DFT results

- bare (0001)-oriented cobalt surface, surface Co atom (bonded to H and 9 Co; level with the adsorbate-free surface's top heavy atom; one of 2 alike) beside reacted SiHMe3 (split into C3H9Si (on Co) and H (on Co)), coverage 1.19 per nm²: PBEsol ΔSCF on r2SCAN+rVV10 geometries (remark: its lab check passed, but had no case like this; its calibration, in a metal, may not carry over; other products may be lower; about the mean of a spin-split line) core-level Co 2p3/2 binding energy (from the Fermi level, calibrated to one measured line) 778.18 eV